gaseous IrF2, name: iridium difluoride | PBE0-D3(BJ)//ωB97X-D3(BJ) (remark: not checked against measurements; includes a large, rough spin-orbit shift) | vertical electron affinity 2.50 eV | anion vertical detachment energy 2.65 eV
polar Pca2₁ ZrO₂ with cation-site fractions of 3.12% Ca and 3.12% Mo, stress-free, one quasi-random Zr30CaMoO64 cell, single domain, axis 1 the long one and 3 along the polarization as counted from fluorite | DFT (PBEsol) (remark: not checked against measurements) | elastic constant C11 327 GPa | elastic constant C22 356 GPa | elastic constant C33 346 GPa | elastic constant C23 118 GPa | elastic constant C13 99 GPa | elastic constant C12 128 GPa